G₀W₀@r²SCAN + r²SCAN relaxation energies predicts that zinc replacing calcium (ZnCa) in α-calcium difluoride (remark: the host's gap may be too narrow; the carriers probably lie mostly on the host's atoms; not converged with the cell's size; not checked against measurements) has an ε(0/−2) − E_v of 9.34 eV.
RPBE on r²SCAN geometries predicts that nickel diffusing by the vacancy mechanism in tungsten monocarbide (WC) (space group P-6m2, hexagonal) (occupying the C lattice site, associated with a missing C atom) (remark: not checked against measurements; activation energies built on it missed their lab check) has an in-plane migration barrier, (001) plane of 2.34 eV, an E_m (3D), upper bound of 4.40 eV and an E_saddle,max (solute hops) − E_min (solute–vacancy pair) of 0.14 eV.
r2SCAN meta-GGA gives a Ga atom (bonded to 5 O; 2.92 Å from the defect) at interstitial H (charge -1; as H on metal; nearest metals Ga at 1.5 Å, Ga at 2.7 Å, Ga at 2.9 Å, Ga at 3.1 Å and Ga at 3.4 Å) in amorphous Ga2O3 (remark: not checked against measurements; a learned potential made the glass; usually not the lowest form at this charge; without the cell's charged background, about 0.2 eV higher per unit of positive charge; with the core hole its sign may differ) an initial-state Ga 1s binding energy relative to the average for gallium in the defect-free film of -0.13 eV and an initial-state chemical shift of the Ga 1s XPS binding energy from the same atom's defect-free value of 0.05 eV.
HSE06 hybrid DFT gives the zinc-hydrogen pair (Zn(Ga)–H(i)) in indium gallium zinc oxide (InGaZnO4) (space group P2/m, monoclinic) (cation-ordered supercell, global-minimum configuration found per charge state) (remark: not checked against measurements) a change in defect formation energy at -1.5% volumetric strain under hydrostatic deformation, charge state 0 of 114 meV, a change in defect formation energy at +1.5% volumetric strain under hydrostatic deformation, charge state 0 of -114 meV, a ΔE_form (-2% biaxial strain, (001) plane, q = 0) of 15 meV, a ΔE_form (+2% biaxial strain, (001) plane, q = 0) of 15 meV, a change in defect formation energy at -1% strain under uniaxial stress along [100], charge state 0 of 4 meV and a change in defect formation energy at +1% strain under uniaxial stress along [100], charge state 0 of -4 meV.
r²SCAN-D4//ωB97X-D3(BJ) gives the gas-phase electron-impact dissociative ionization MoCl5(OH) + e⁻ → Cl⁺ + MoCl4(OH) + 2e⁻ (remark: not checked against measurements) a thermodynamic threshold (T = 0 K) of 14.67 eV.
rev-vdW-DF2 predicts that N(CH3)3 overlayer on Mo(110) (surface cell area 1.12 nm²) has a work function Φ at 3.6 nm⁻² of 2.55 eV and a Δq_Bader per adsorbate (mean, negative for electron gain) at 3.6 nm⁻² of -0.09 e.
LAK on r²SCAN geometries predicts that an In atom (bonded to 5 O and 1 H; to 6 O without the defect; 1.92 Å from the defect) at interstitial H (charge -1; as H on metal; nearest metals Zn at 1.6 Å, In at 1.9 Å, Ga at 2.8 Å, In at 2.9 Å and In at 2.9 Å) in amorphous mixed oxide of indium, gallium and zinc in the atomic proportions 1:2:1 (remark: such values missed their lab check, which had only other elements; a learned potential made the glass; usually not the lowest form at this charge) has a ¹¹⁵In NQCC (C_Q) of 109 MHz.
B2GP-PLYP-D3(BJ)//ωB97X-D3(BJ) gives the gas-phase dissociation Rh(OMe) → Rh + OCH3 (remark: not checked against measurements; a ground state's spin is unsure; an atom's spin-orbit lowering may be too small) a bond cleavage energy at 0 K of 2.48 eV.